Li3Sr2Bi intermetallic (R-3m, No. 166) was studied in r2SCAN+rVV10, where its magnetic moment equals 0.00 Bohr magnetons per atom.
Te3S2O15 (P21/m) was studied in r2SCAN+D4, where its magnetic moment equals 0.00 Bohr magnetons per atom.
Within r2SCAN, AuScO2 (R-3m) is found to have a magnetic moment of 0.00 Bohr magnetons per atom.
ZnNiB2O5 (P-1, No. 2) was studied in HSE06 (remark: the magnetic order is undecided), where its magnetic moment equals 0.00 Bohr magnetons per atom.
Cs12(HF)(SH)6(SeH)4Te (Pm, No. 6) was studied in r2SCAN+rVV10, where its magnetic moment equals 0.00 Bohr magnetons per atom.
Within r2SCAN, the scandium titanium oxide Sc2TiO5 (P1, No. 1) is found to have a magnetic moment of 0.00 Bohr magnetons per atom.
Ga2Ir3Se4 (P21/c) was studied in r2SCAN, where its magnetic moment equals 0.00 Bohr magnetons per atom.
NiV4S8 (C2/m) was studied in r2SCAN, where its magnetic moment equals 0.00 Bohr magnetons per atom.
Within r2SCAN+rVV10, the cobalt bismuth sulfide Co3Bi2S2 (I213, No. 199) is found to have a magnetic moment of 0.38 Bohr magnetons per atom.
Within HSE06, the mercury oxide HgO (Pnma, No. 62) is found to have a magnetic moment of 0.00 Bohr magnetons per atom.
Within r2SCAN+rVV10, InSbTe4 (P2/m, No. 10) is found to have a magnetic moment of 0.00 Bohr magnetons per atom.
Within r2SCAN, the molybdenum nitride MoN (Pnma, No. 62) is found to have a magnetic moment of 0.00 Bohr magnetons per atom.
Na6Ba2SrTe6 (R-3) was studied in PBEsol, where its magnetic moment equals 0.00 Bohr magnetons per atom.
ordered Ni2Ge0.5Si0.5 (Pmn21, No. 31) was studied in revTPSS, where its magnetic moment equals 0.00 Bohr magnetons per atom.
Ti4GaAs (P-6m2) was studied in r2SCAN, where its magnetic moment equals 0.00 Bohr magnetons per atom.
La2Mg16Al intermetallic (R3m, No. 160) was studied in r2SCAN, where its magnetic moment equals 0.00 Bohr magnetons per atom.
Au2In3 intermetallic (P63/mmc, No. 194) was studied in r2SCAN, where its magnetic moment equals 0.00 Bohr magnetons per atom.
the gallium selenide Ga3Se4 (P-43m, No. 215) was studied in r2SCAN+rVV10, where its magnetic moment equals 0.00 Bohr magnetons per atom.
Within HSE06, IrPS (P213, No. 198) is found to have a magnetic moment of 0.00 Bohr magnetons per atom.
Within r2SCAN, Li2Sr2ScGaN4 (P21, No. 4) is found to have a magnetic moment of 0.00 Bohr magnetons per atom.
the nickel aluminum oxide Ni7Al2O10 (Pmma, No. 51) was studied in r2SCAN+U, where its magnetic moment equals 0.00 Bohr magnetons per atom.
Within r2SCAN, the lead chromium tantalum oxide Pb2CrTaO6 (R-3, No. 148) is found to have a magnetic moment of 0.00 Bohr magnetons per atom.
Within r2SCAN, the zinc gallium tantalum nitride Zn2GaTaN4 (Pmn21, No. 31) is found to have a magnetic moment of 0.00 Bohr magnetons per atom.
Within r2SCAN, the vanadium oxide V3O (P21/m, No. 11) is found to have a magnetic moment of 0.00 Bohr magnetons per atom.
the nickel gallium tin boride Ni20GaSn2B6 (Fm-3m, No. 225) was studied in r2SCAN, where its magnetic moment equals 0.00 Bohr magnetons per atom.
Ba2Zr2CdAl7 intermetallic (P-3m1, No. 164) was studied in r2SCAN, where its magnetic moment equals 0.00 Bohr magnetons per atom.
Ti2NbN3 (P4/nmm) was studied in r2SCAN, where its magnetic moment equals 0.00 Bohr magnetons per atom.
Within r2SCAN, NiAuPb3 intermetallic (P21/m, No. 11) is found to have a magnetic moment of 0.00 Bohr magnetons per atom.
the calcium magnesium nickel hydride CaMg3Ni2H8 (C2/c, No. 15) was studied in r2SCAN, where its magnetic moment equals 0.00 Bohr magnetons per atom.
the magnesium bromide Mg7Br12 (R-3, No. 148) was studied in r2SCAN+rVV10, where its magnetic moment equals 0.00 Bohr magnetons per atom.
Within r2SCAN, the barium vanadium oxide Ba3V4O13 (C2/c, No. 15) is found to have a magnetic moment of 0.00 Bohr magnetons per atom.
Within r2SCAN, Mo3Ga2 intermetallic (P4/mbm, No. 127) is found to have a magnetic moment of 0.00 Bohr magnetons per atom.